First-principles data

Ag1 Ca2 Si1 in Fm-3m, #225 was studied in PET-OMAD-S (machine-learned potential), where its lowest optical phonon at the zone centre (negative if imaginary) equals 79.43 cm⁻¹.

C4 Mo3 Zr1 in I4/mmm, #139 was studied in SevenNet-l3i5 (machine-learned potential), where its lowest optical phonon at the zone centre (negative if imaginary) equals -103.6 cm⁻¹.

AlBNAs in R3m was studied in PET-OMAD-S (machine-learned potential), where its lowest optical phonon at the zone centre (negative if imaginary) equals 151.8 cm⁻¹.

In experiments on GaN (P63mc), the electronic permittivity is 5.35 (hexagonal, 298 K) and the refractive index is 2.5 (wurtzite). Within GGA-PBEsol, wurtzite gallium nitride is found to have a lowest optical phonon at the zone centre (negative if imaginary) of 136.4 cm⁻¹, a mean electronic relative permittivity of 5.901, a long-wavelength refractive index (mean over directions) of 2.429 and a birefringence (extraordinary less ordinary index) of 0.038.

I6 Lu1 Sb1 in C2, #5 (+2% equibiaxial strain in (001)) was studied in HSE06+D3(BJ), where its lowest optical phonon at the zone centre (negative if imaginary) equals 35.52 cm⁻¹.

ordered PbGe0.25Sn0.75 in Amm2, #38 (-2.4% equibiaxial strain in (010)) was studied in DFT-LDA, where its lowest optical phonon at the zone centre (negative if imaginary) equals 19.71 cm⁻¹.

Within rVV10, TaWV2S8 in Pmm2 is found to have a lowest optical phonon at the zone centre (negative if imaginary) of 22.67 cm⁻¹.

Within r2SCAN meta-GGA, O4 Pb1 Zn2 in Fd-3m, #227 (with the lattice vectors of Ni2PbO4) is found to have a lowest optical phonon at the zone centre (negative if imaginary) of 99.10 cm⁻¹.